Computed values

Sn4Fe (P4/mcc) / N12 / ΔHf: -0.16 eV atom⁻¹
Cd2RaP2 (P-3m1) / r2SCAN meta-GGA / ΔHf: -0.67 eV atom⁻¹